First-principles data

TASK run on LiZn2InS4 (space group I-42m) finished: calculated difference between the minimum direct gap and the fundamental gap with the TASK functional = 0.00 eV
r2SCAN, from the Fermi surface run on AgTe2 (space group #164) finished: r2SCAN mean plasma frequency ω_p = 6.86 eV
r2SCAN run on BaCu3AuTe2 (space group P21/m), (013) surface finished: E_vac − E_F = 3.79 eV
rev-vdW-DF2 run on thallium bismuth telluride (TlBiTe2) (space group #166) finished: cell volume per atom = 35.2 Å³ per atom
HSE06 run on PbSnGe2Te4 (space group #160) finished: cell volume per atom = 30.6 Å³ per atom
HSE06 run on In4S3 (space group #58) finished: E_f = -0.51 eV/atom
r2SCAN+rVV10 run on Ag3Cd3Ga11Te20 (space group #146) finished: largest principal value of the r2SCAN BTE lattice thermal conductivity tensor at 300 K = 0.62 W/mK
r2SCAN run on KZr5N6 (space group P-6m2) finished: E_f = -1.73 eV/atom